crystal; case; functional; remark; log10(k_rev/s⁻¹) with zero-point energy correction at 125 °C; log10(k_rev/s⁻¹) with zero-point energy correction at 400 °C
Si dangling bond (Si_2O≡Si•) near the interface of the HfO2/SiO2 stack with Si(001) (model 2); 0.5 Å into the Si from interface 1, the upper (001) face of Si against SiO2, total charge 0, reaction: Si• + HF → Si-F + H; LC-ωPBE + transition-state theory with a kT/h prefactor; "one path at one site in one model; the released atom ends up bonded, not free; an end point may not be fully relaxed; not checked against measurements"; -29.8; -12.1
Si dangling bond with two Si and one O back bonds near the Si(001)/Al2O3 interface; 0.6 Å into the Si from interface 2, the lower (001) face of Si against Al2O3, total charge 0, reaction: Si• + NH3 → Si-NH2 + H; HSE06 + transition-state theory with a kT/h prefactor; "one path at one site in one model; the bonds that change differ from those named; the released atom ends up bonded, not free; not checked against measurements"; 0.6; 5.9
near-interface V_O for SiO2 on polar 4H-SiC faces, model 4; 5.1 Å into the amorphous SiO2 from interface 1, the Si face, (0001), of 4H-SiC against SiO2, total charge 0, reaction: Si-Si + a free H atom → Si• + H-Si, or a bridge of H; r²SCAN+rVV10 + transition-state theory with a kT/h prefactor; "one path at one site in one model; may include a change elsewhere in the stack; not checked against measurements"; -14.3; -3.0